Simulation summary

formula	system	functional	remark	+1/-1 transition level depth below the conduction band edge, from the global-minimum site of each charge state [eV]
interstitial H in amorphous In-Ga-Zn oxide (In:Ga:Zn = 3:1:2)	mean over samples	HSE06 (relaxed in HSE06)	a learned potential made the glass; not checked against measurements; the RPA puts such levels lower in energy; some of its traps are shallow in r2SCAN, and may ionise in a larger cell	-0.79